At the vdW-DF3-opt2 level, a neutral Zr interstitial in Sc3ZrSb2 [P-4m2] (24-atom cell) (remark: doubtful: a label or description may not fit the structure that was computed) shows an average DOS within approximately ±0.4 eV of the Fermi level of 0.938 states/eV per atom.
According to HISS, a neutral Rh vacancy in RhPtGa4 [P4/mmm] (48-atom cell) has an average DOS within approximately ±0.4 eV of the Fermi level of 0.362 states/eV per atom.
According to r²SCAN, a substitutional Fe impurity at the Rh site (next to 5 Pt and 7 Rh) in Pt₅Rh₇ [C2/m] (on 1 of 21 sublattice sites) has an average DOS within approximately ±0.4 eV of the Fermi level of 1.353 states/eV per atom, a spin polarisation near the Fermi level of 4.97 %, a M_tot per cell of 7.397 Bohr magnetons and a largest single-site spin moment (m_max) of 3.433 Bohr magnetons.
According to PBEsol, GaAl₃Pt₂Rh₄Ir₂Mn₄ [Fmm2] has an average DOS within approximately ±0.4 eV of the Fermi level of 0.385 states/eV per atom, a spin polarisation near the Fermi level of 40.07 %, a largest single-site spin moment (m_max) of 3.631 Bohr magnetons and an energy relative to the composition-weighted average of Mn₂IrRh₂PtAl₂ and Mn₂IrRh₂PtGa₂ in their P4̄m2 forms of -0.595 meV atom⁻¹.